DFT results

compound & symmetry & case & theory & remark & result \\
\hline
baddeleyite-type hafnium(IV) oxide & - & lutetium–copper complex ($\mathrm{Lu_{Hf}}$–$\mathrm{Cu_{i}}$), charge -1, spin 1/2, about C1 symmetry, nucleus: Cu with 4 O at 1.96 to 2.34 Å, 3 Hf at 2.59 to 2.74 Å and 1 Lu at 2.64 Å, part of the defect and with the most spin & r²SCAN on HSE06 geometries & not checked against measurements; this charge is never the stable one & e²Qq/h for ⁶³Cu -39.2 MHz \\
wurtzite ZnO & P63mc & Cu on Zn's site next to S on O's site, charge +1, spin 1, about Cs symmetry, nucleus: Cu with 3 O at 1.88 to 1.90 Å and 1 S at 2.24 Å, part of the defect and with the most spin & hybrid DFT (HSE06) & not checked against measurements & e²Qq/h for ⁶³Cu -28.4 MHz; electric field gradient asymmetry parameter 0.43 \\
diamond cubic Si & Fd-3m & interstitial Cu, charge 0, spin 1/2, about Td symmetry, nucleus: Cu with 10 Si at 2.42 to 2.76 Å, part of the defect and with the most spin & DD-PBE0 on HSE06 geometries & not checked against measurements; probably depends on the cell's size & e²Qq/h for ⁶³Cu 0.00 MHz \\